DFT results

Formula & Case & Theory & Remark & Result \\
\hline
the gas-phase reaction GaH3(NCMe) → GaH3 + MeCN & NCMe: acetonitrile & ωB97M(2)//PBE0-D3(BJ) & this method missed its lab check & BDE at 298 K 57.3 kJ/mol \\
gas-phase reaction Y(iPr)Cl2 → YCl2 + iPr & - & PBE0-D3(BJ) & not checked against measurements & BDE at 298 K 244.9 kJ/mol; reaction entropy change at 298 K, 1 bar 183 J/(mol K) \\
gas-phase reaction MgCp(iPr) → MgCp + iPr & - & ωB97M-V//PBE0-D3(BJ) & not checked against measurements & BDE at 298 K 227.4 kJ/mol; Gibbs energy change on reaction at 298 K and 1 bar 181 kJ/mol; Gibbs energy change on reaction at 500 K and 1 bar 147 kJ/mol; Gibbs energy change on reaction at 700 K and 1 bar 114 kJ/mol \\
gas-phase reaction GeH3(SMe) → GeH3 + SMe & - & ωB97M(2)//PBE0-D3(BJ) & not checked against measurements & BDE at 298 K 310.0 kJ/mol \\
the gas-phase reaction Ni(PF3)2 → Ni(PF3) + PF3 & - & PBE0-D3(BJ) & this method missed its lab check & BDE at 298 K 160.6 kJ/mol; reaction entropy change at 298 K, 1 bar 147 J/(mol K) \\
gas-phase reaction ZnCl(OPh) → ZnCl + OPh & - & ωB97M(2)//PBE0-D3(BJ) & not checked against measurements & BDE at 298 K 291.3 kJ/mol \\
gas-phase reaction Si(CH2tBu)F3 → SiF3 + CH2tBu & - & r2SCAN-D4//PBE0-D3(BJ) & - & BDE at 298 K 380.7 kJ/mol \\
gas-phase reaction CdMe2 → CdMe + Me & - & ωB97M(2)//PBE0-D3(BJ) & the same calculation in ωB97M-V missed its lab check & BDE at 298 K 266.8 kJ/mol \\